At the r²SCAN level, ZnBaSb (space group P4/nmm, no. 129) shows a magnetic moment of 0.0 μB per atom.
At the r2SCAN+rVV10 level, CaSiO6H6 (space group R3, no. 146) shows a magnetic moment of 0.0 μB per atom.
According to PBE0, beryllium carbonate (space group P3121, no. 152) has a magnetic moment of 0.0 μB per atom.
According to r²SCAN, Zn2Co15Y2 (space group R-3m, no. 166) has a magnetic moment of 1.3 μB per atom.
According to r²SCAN, AlGaLa (space group I41md, no. 109) has a magnetic moment of 0.0 μB per atom.
According to GGA-PBE, GdFeSi (space group P4/nmm) has a magnetic moment of 0.0 μB per atom. As measured, it has a saturation moment per atom of 2.37 μB (PbFCl type).
According to HSE06, ZnLa2O4 (space group I4/mmm, no. 139) has a magnetic moment of 0.0 μB per atom.
At the r²SCAN level, Ta2NiS6 (space group C2/m, no. 12) shows a magnetic moment of 0.0 μB per atom.